Within DD-PBE0 on HSE06 geometries, a defect pair of boron substituting for gallium and boron substituting for gallium in hexagonal gallium nitride (charge +1, spin 1/2, about C1 symmetry, nucleus: Ga with 4 N at 1.93 to 2.00 Å, 2.0 Å from the atom with the most spin) (remark: the isotropic part lacks core polarization) is found to have an A_iso(⁶⁹Ga) of -92.0 MHz and a dipolar hyperfine coupling T(⁶⁹Ga) (A∥ = A_iso + 2T) of -1.09 MHz.